Calculated properties

orthorhombic HfAsTe (#71) (wavelength: 633, thickness: 10) was studied in r2SCAN+D4, from the optical spectrum, where its plasma energy of the free electrons equals 1.66 eV.
Within r2SCAN+rVV10, from the optical spectrum, Ta3Ga2 (P4/mbm) is found to have a plasma energy of the free electrons of 3.93 eV.
NaCaPt2P2 (P-6m2) (wavelength: 633, thickness: 10) was studied in PBEsol, from the optical spectrum, where its plasma energy of the free electrons equals 5.74 eV.
Within r2SCAN+rVV10, from the optical spectrum, half-Heusler BiNiMg (#216) is found to have a plasma energy of the free electrons of 5.74 eV.
trigonal Pt₃CoK₂Te₆ (#164) was studied in r2SCAN+rVV10, from the optical spectrum, where its plasma energy of the free electrons equals 1.35 eV.
Within r2SCAN+rVV10, from the optical spectrum, monoclinic Au₃PtCs₄ (#12) is found to have a plasma energy of the free electrons of 3.13 eV.
trigonal LiSb₂Te (#164) was studied in r2SCAN, from the optical spectrum, where its plasma energy of the free electrons equals 7.33 eV.
orthorhombic Co₂NbYGe₂Si₂ (#71) (wavelength: 633, thickness: 10) was studied in r2SCAN, from the optical spectrum, where its plasma energy of the free electrons equals 2.68 eV.
tetragonal Ir₅Lu₆Li₁₆Na₉ (#123) was studied in r2SCAN, from the optical spectrum, where its plasma energy of the free electrons equals 4.21 eV.
NaSrNiGe (Cmcm) was studied in r2SCAN, from the optical spectrum, where its plasma energy of the free electrons equals 2.83 eV.
Within r2SCAN+rVV10, from the optical spectrum, Li2AuBi2 (I41/amd) is found to have a plasma energy of the free electrons of 3.45 eV.
Within r2SCAN, from the optical spectrum, orthorhombic Al₅Pt₃Si (#44) is found to have a plasma energy of the free electrons of 6.84 eV.
fluorite-type LuH2 (Fm-3m) was studied in r2SCAN+rVV10, from the optical spectrum, where its plasma energy of the free electrons equals 5.32 eV.
Within r2SCAN, from the optical spectrum, hexagonal PdCaAs (#187) is found to have a plasma energy of the free electrons of 5.18 eV.
Within r2SCAN, from the optical spectrum, rhombohedral MoLiO₃ (#161) is found to have a plasma energy of the free electrons of 4.59 eV.
Within r2SCAN, from the optical spectrum, tetragonal OsNb₂Zr (#131) (wavelength: 633, thickness: 10) is found to have a plasma energy of the free electrons of 4.41 eV.